compound	space group	functional	remark	calculated band gap [eV]	measured
rock salt MgO	-	an optimally tuned hybrid	-	8.20	band gap = 7.7 eV (direct, optical)
rock-salt BaS	Fm-3m	evGW0	-	3.97	band gap = 3.78 eV
Bi2MgS4	No. 12	r2SCAN	-	1.68	-
B2O6ScSm	No. 148	r2SCAN	4f levels left out	5.13	-
I2La3PtTe	No. 160	optB86b-vdW	-	0.00	-
CaRh2Sc	No. 225	r2SCAN	-	0.00	-
GePrZr	No. 139	r2SCAN+rVV10	4f levels left out	0.00	-
Br3GeRb	No. 33	DD-r2SCANH with spin-orbit coupling	-	3.30	Br3GeRb (perovskite): band gap = 2.74 eV
F3NbO	No. 44	HSE06	-	5.25	-
GaO12Ti4V	No. 1	HSE06	-	3.00	-
CrVO4-type O4PTi	No. 63	r2SCAN	-	1.04	-
Na2Nb2O9Rb6	No. 2	r2SCAN	-	2.35	-
MgAl2Cl8	C2/c	r2SCAN+rVV10	-	5.89	-
H3LiMg	No. 161	r2SCAN	-	4.69	-
Ga11Re10Si9	No. 3	r2SCAN	-	0.00	-
Mn7SiO12	I41/acd	r2SCAN+U	-	0.57	-
Al2GeS4	No. 79	HSE06	-	2.99	-
Li2O3Si	No. 36	HSE06	-	7.17	-
F2Na5O6Sc3	No. 166	GW (G0W0 from r2SCAN)	-	7.15	-
BOCl	Pca21	DD-r2SCANH	-	9.53	-
CaP2Si	No. 122	HSE06	-	2.05	-
Na2TaIrSb2	P-4m2	r2SCAN+rVV10	-	0.00	-
ordered Mg0.5Zn0.5S	No. 122	DD-RSH-CAM with spin-orbit coupling	-	4.79	-
Li2MoO6Zr	No. 146	HSE06	-	4.03	-